First-principles data

Task: estimate the rev-vdW-DF2//r2SCAN+rVV10 result for the reaction SiHCl(g) → SiHCl* (addition to dangling bonds; the Si atom bridges the two sites) at two neighbouring atoms of a step's edge (bare C and bare C) on H-covered 4H-SiC(0001) with bilayer steps, apart from the reacting sites (2.62 nm² supercell) (remark: not checked against measurements).
Answer: reaction energy (from the separated reactants to the product) -3.50 eV

Task: estimate the RPBE//rev-vdW-DF2 result for decomposition of adsorbed Ir(CH2CHCH2)(CH2CCH2) to adsorbed Ir(CH2CHCH2) and adsorbed CH2CCH2 on the Ir(211) surface (remark: this method puts whole depositions too far uphill).
Answer: reaction energy (each species adsorbed separately) -0.39 eV

Task: estimate the optB88-vdW//r2SCAN+rVV10 result for the reaction [C5H9O2]* + HfCp(NMe2)3 → NMe2* + [C5H9O2]Hf(C5H5)(NMe2)2 (HfCp(NMe2)3 = (cyclopentadienyl)tris(dimethylamido)hafnium) at a full inhibitor layer of pivalic acid (bound by tBuCOOH + OH* → C5H9O2* + H2O; 2.8 per nm²), less one molecule per cell, on amorphous SiO2 with 4.1 OH/nm² (surface cell area 1.45 nm²) (remark: not checked against measurements; one patch of a glass that a learned potential made; the slab has a lower form).
Answer: reaction energy (from the separated reactants to the adsorbed products) -1.95 eV and reaction energy (from the separated reactants to the separated products) -0.44 eV

Q: What does HSE06-D3(BJ)//r2SCAN+rVV10 give for the reaction aniline → NHPh* + H* (by N-H scission, opening one of the surface's Si-Ge bonds) on Si0.5Ge0.5(100), with OH on each dimer's Si and H on its Ge, on alternate sides of the row (surface cell area 1.22 nm²) (remark: not checked against measurements; one random arrangement of the alloy)?
A: The reaction energy (from the separated reactants to the adsorbed products, with the surface annealed) is -0.87 eV.